Simulation summary

1. amorphous Al2O3 with 7.2 F per nm², surface Al atom (bonded to 2 F and 2 O; 2.4 Å below the surface's top heavy atom): r2SCAN ΔSCF on r2SCAN+rVV10 geometries (remark: its lab check passed, but had no case like this; one small patch, and a learned potential made the glass; the surface is metastable, as it has a lower form) XPS chemical shift of Al 2p3/2 from the substrate component 0.76 eV, initial-state Al 2p3/2 chemical shift referenced to the substrate signal 0.21 eV, relaxation contribution to the Al 2p3/2 chemical shift with respect to the substrate peak 0.55 eV
2. bare RuAl (110) substrate, surface Al atom (bonded to 6 Ru and 2 Al, and to O of the adsorbate; level with the adsorbate-free surface's top heavy atom) beside reacted MoO2Cl2 (split into Cl2MoO (on Al and Ru) and O (on Al and Ru)), adsorption density 1.00 nm⁻²: RPBE ΔSCF on r2SCAN+rVV10 geometries (remark: its lab check passed, but had no case like this; other products may be lower) XPS chemical shift of Al 2p3/2 from the substrate component 0.43 eV